| Formula | System | Theory | Distance between the central In and the leaving O [angstrom] | Magnitude of the unstable-mode frequency [cm^-1] |
|---|---|---|---|---|
| In2O3 model cluster InF2(H2O)-OIn(OH)2(H2O) at the second transition state of its indium–oxygen bond scission by H3PO4 in aqueous medium | 3 further explicit waters, etchant at 1 mol/L, a path on which the metal first binds the new group; at this point: In-O breaks and H transfer | B3LYP-D4/C-PCM | 2.405 | 633 |